Computed values

compound; symmetry; case; method; remark; result
amorphous gallium-zinc oxide (5:1 Ga:Zn); -; O atom (bonded to 2 Ga and 1 Zn at 1.84 to 2.16 Å), pristine, quenched model 7; HSE06 on r²SCAN geometries; "such values missed their lab check; a learned potential made the glass"; quadrupole coupling C_Q of ¹⁷O 5.85 MHz
Ga-site-doped GaP (F-43m) with 3.9×10²⁰ Be atoms per cm³ (1.56% of that sublattice); -; neutral dopants in a periodic supercell, undoped r2SCAN lattice parameters, without SOC; DFT (r2SCAN); not checked against measurements; "shift of the valence band edge on doping (aligned at the host's cores) 0.032 eV; spectral weight kept by the valence band edge 99 %; share of the valence band edge on Be 0.4 %; shift of the conduction band edge on doping (aligned at the host's cores) 0.029 eV; spectral weight kept by the conduction band edge 100 %; share of the conduction band edge on Be 0.2 %"
wurtzite ZnO; P6₃mc; complex of an Ag dopant on a Zn site and interstitial Li (Ag(Zn)–Liᵢ), charge +1, spin 1/2, about Cs symmetry, nucleus: Zn with 4 O at 1.95 to 1.99 Å, 2.97 Å from the atom with the most spin, mean of 2 alike; hybrid DFT (HSE06); the isotropic part lacks core polarization; "principal ⁶⁷Zn hyperfine value (smallest in size) -5.50 MHz; principal ⁶⁷Zn hyperfine value (middle in size) -6.53 MHz; principal ⁶⁷Zn hyperfine value (largest in size) -8.44 MHz"
free-standing (101) slab of tetragonal (P42/nmc) ZrO₂ with 6 cation layers; -; indexed to lattice parameters 3.6, 3.6 and 5.2 Å, clean slab, each 45 Å² surface cell containing 1 O vacancy and 1 Ba on second-cation-layer Zr sites; PBEsol on r²SCAN+rVV10 geometries; "the same calculation in r2SCAN+rVV10 missed its lab check; includes the doped film's leaving its phase with the dopants in the middle"; segregation energy from the film's middle (negative if favorable) -0.459 eV per Ba